First-principles data

Calculations on Al4P4SZn in R3m with r²SCAN (remark: without LO-TO splitting) yield an ω_max(Γ) of 483 1/cm.
Calculations on Ba4Zr3PbO12 in Im-3m (-1.6% uniaxial strain along [111]) with GGA-PBEsol (remark: without LO-TO splitting) yield an ω_max(Γ) of 767 1/cm.
Calculations on Cl3Sn in C2/m (at a pressure of 2 GPa) with HSE06+D3 (remark: doubtful: the cells may differ in a second way, such as a distortion that only some of them made, so their differences needn't come from the stated change; without LO-TO splitting) yield an ω_max(Γ) of 391 1/cm.
With SevenNet-l3i5 (machine-learned potential), we obtain for fct CoPt (uniaxially strained by +2% along [001]) (remark: without LO-TO splitting) an ω_max(Γ) of 215 1/cm.
Calculations on AlNb2 in I4/mmm with GGA-PBEsol (remark: without LO-TO splitting) yield an ω_max(Γ) of 310 1/cm.
With MACE-MPA-0 (machine-learned potential), we obtain for AgAsBi2S2 in I-4m2 (at a pressure of 1 GPa) (remark: without LO-TO splitting) an ω_max(Γ) of 230 1/cm.
With HSE, we obtain for GaSrY in I4/mmm (remark: without LO-TO splitting) an ω_max(Γ) of 165 1/cm.
With PET-OMat-S+D3(BJ) (machine-learned potential), we obtain for ScSiTe3 in P-31m (remark: without LO-TO splitting) an ω_max(Γ) of 497 1/cm.
Calculations on Br2HK in I4/mcm with SevenNet-0 (machine-learned potential) (remark: without LO-TO splitting) yield an ω_max(Γ) of 637 1/cm.
Calculations on AlInY in P6_3/mmc with GGA-PBEsol (remark: without LO-TO splitting) yield an ω_max(Γ) of 296 1/cm.
With HSE, we obtain for Pb5SnTe6 in C2/m (+2.25% biaxial strain in the (100) plane, other dimensions held) (remark: without LO-TO splitting) an ω_max(Γ) of 101 1/cm.
Calculations on BaBr2O4 in Ccce with BLYP+D3(BJ) (remark: without LO-TO splitting) yield an ω_max(Γ) of 690 1/cm.